DFT results

When Ag (+1.5% biaxial strain in the (001) plane) is calculated with GGA-PBEsol, the in-plane ρ0 × λ (⊥ c) is 8.374 10⁻¹⁶ Ω m², the ρ0λ along c is 8.449 10⁻¹⁶ Ω m², the elastic strain energy is 1.296 meV per atom and the average in-plane stress (tensile positive) is 1.233 GPa.